Calculated properties

crystal & symmetry & method & result \\
\hline
tetragonal Ba2NbO4 & No. 139 & r2SCAN & shear modulus μ 54 GPa; modulus of elasticity in tension 142 GPa \\
cubic AuZnGa & No. 216 & r2SCAN & shear modulus μ 12 GPa; modulus of elasticity in tension 34 GPa \\
hexagonal Ti2GaN & No. 194 & the RPA on formation and cohesion (on r2SCAN's orbitals) & atomisation energy per atom within the random phase approximation (RPA) 5.39 eV atom⁻¹ \\
Heusler Ni2TiGa(110) & No. 225 & the study of adsorption in HSE06+D4 (starting from r2SCAN's structures) & HSE06+D4 adsorption energy of hydrogen -1.06 eV; HSE06+D4 adsorption energy of nitrogen -2.17 eV; HSE06+D4 adsorption energy difference (H minus N) 1.11 eV \\